{"compound": "GaSn2Sb", "space_group": "I-42d", "system": "temperature: 300, mass of: Ga, mass: 114.8", "method": "Boltzmann equation in r²SCAN+rVV10, with Ga's mass set to 114.8", "remark": "without scattering by electrons; metallic, and in good metals electrons carry most of the heat; the lattice part leaves out scattering by electrons, so may be too high", "r2SCAN lattice thermal conductivity κ_lat in the b direction at room temperature from the Boltzmann transport equation with one element's mass altered [W/m·K]": 12.36, "r²SCAN Boltzmann transport lattice thermal conductivity κ_lat along c at room temperature with an artificial mass for one element [W/m·K]": 11.47}
{"compound": "Ti₂BC", "space_group": "#63", "method": "DFT (r2SCAN)", "bulk modulus [GPa]": 226}